First-principles data

Within DFT-PBEsol, the point defect Ta_V (site 2 of 3) in V5S8 in C2/m (1 of 10 replaced) is found to have a near-Fermi-level density of states (DOS, window half-width ≈ 0.4 eV) of 0.662 states/eV per atom, a spin polarization around the Fermi energy of 17.69 %, a total magnetic moment per cell of 2.925 μ_B and a highest spin moment of any atom of 1.403 μ_B.
Within vdW-DF3-opt2, Ba substituting for La (14-fold site) in LaRhSn2 in C2/m (1 in 8) is found to have a near-Fermi-level density of states (DOS, window half-width ≈ 0.4 eV) of 0.542 states/eV per atom.